ScPd14Au (P4/mmm), neutral Pd vacancy (site 3 of 5), 32-atom cell, from the pure elements by BEEF-vdW (remark: doubtful: it includes the strain energy of another functional's geometry) → formation energy 1.17 eV
CsRbCa2Bi2 (P4mm), neutral interstitial Bi (Bi_i), 24-atom cell, μ_i = μ_i(pure element) by AM05 (remark: doubtful: it includes the strain energy of another functional's geometry) → formation energy 1.01 eV
Sc3PtGa2Al3 (P-62m), neutral Sc-on-Ga antisite, 27-atom cell, from the pure elements by PET-OMAD-S (machine-learned potential) → formation energy 3.37 eV
Ti5Nb3C4 (Cm), neutral vacant Ti site (Va_Ti) (site 1 of 4), 24-atom cell, μ_i = μ_i(pure element) by PBEsol → formation energy 4.72 eV